GaAl6As7 (I-4m2) / PBE0 / calculated widest band gap in the vicinity of the Fermi level: 2.650 eV / calculated E_LUMO − E_HOMO: 2.650 eV
2H-CuAlO2 (P63/mmc), point defect Mn_Cu, 1 in every 8 substituted / HSE06 / substitutional energy: -0.08 eV
MgPt2Al(100) (I4/mmm), t_film = 4.1 Å / r²SCAN / mean NN distance: 2.556 Å / slab thickness between the outermost nuclei: 2.712 Å / shortest interatomic contact: 2.514 Å
MgPtAgGa (F-43m) / PBEsol / calculated VBM–CBM gap: 0.00 eV
Zr3O, (11-20) film, about 11 Å thick, with Hf for the outermost Zr / HISS (remark: doubtful: this k-mesh is coarse for a metal) / vacuum work function: 3.51 eV
ZnSnSb2 (I-42d) / HISS / calculated widest band gap in the vicinity of the Fermi level: 0.943 eV / calculated E_LUMO − E_HOMO: 0.943 eV; vs measured: band gap = 0.4 eV (chalcopyrite, 298 K)
ZnP2 (Pna21) / PBEsol / electron band mass: 0.49 mₑ
Pd9AuSn2 (P4/mmm), neutral Pd vacancy (site 1 of 4), 24-atom cell, from the pure elements / r²SCAN / formation energy: 1.16 eV